Calculated properties

HSE06 gives KCuTe in P-6m2, no. 187 a calculated band gap of 1.55 eV.

r2SCAN predicts that Sc4Hf3Os5 in P3m1, no. 156 has an average volume per atom of 17.6 Å3/atom.

r2SCAN+rVV10 predicts that Fe2In3Sn3O7 in R3m has a maximum atomic magnetic moment μ_max of 3.64 μB, a magnetic polarization J of 0.24 T and a min(E_non-FM) − EFM of 1 meV per magnetic atom.

HSE06 predicts that K2YCuSe3 in P21/m, no. 11 has an enthalpy of formation of -1.43 eV atom⁻¹.

r2SCAN predicts that TlY2CoO5 in Immm, no. 71 has a mass density of 7.39 g/cm3, a formation energy with respect to competing phases of 92 meV atom⁻¹ and a cohesive energy of 5.80 eV atom⁻¹.

PBEsol gives Mg3Ni2Al2O8 in C2/m, no. 12 a net spin moment of 0.00 Bohr magnetons per atom.

HSE06 predicts that K2Te3 in Pmmn, no. 59 has a calculated minimum direct energy gap of 1.26 eV.

HSE06 gives NbOCl2 in C2 a calculated minimum direct energy gap of 1.93 eV.